Simulation summary

compound  symmetry  case  functional  remark  substitution energy [eV]
intermetallic TiFe2Al5  I4/mmm  gallium atom occupying an aluminum lattice site (13-fold site), on 1 of 20 sublattice sites  DFT-PBEsol  doubtful: it relaxed to a cell whose proportions differ from the given one's by over 8%  0.16
gamma-AlTi  -  zirconium atom occupying a titanium lattice site, on 1 of 16 sublattice sites  PET-MAD-S 1.6 (machine-learned potential)  -  0.15
Ni7Sn  Fm-3m  Pt substituting for Ni (next to 12 Ni), 1 in 28  MACE-MPA-0 (machine-learned potential)  -  -0.76
CaSb  P-62m  Si substituting for Sb (site 2 of 2), 1 in 18  DFT-HSE06  doubtful: the cell isn't fully relaxed  1.83
SrAg6As2 (strontium silver arsenide)  P4/mmm  indium atom occupying a silver lattice site (site 1 of 3), on 1 of 24 sublattice sites  PET-OMAD-S (machine-learned potential)  -  -0.41
Ga2Co2Ir2FeMn  P-4m2  titanium atom occupying a manganese lattice site, on 1 of 4 sublattice sites  DFT-PBEsol  -  -1.59
intermetallic MoNiAl10  R-3  palladium atom occupying a nickel lattice site, on 1 of 4 sublattice sites  DFT-r2SCAN  -  -0.66
ordered Sn0.2Ge0.8  Cm  aluminum atom occupying a tin lattice site (site 1 of 2), on 1 of 6 sublattice sites  PET-OMAD-S (machine-learned potential)  -  -0.03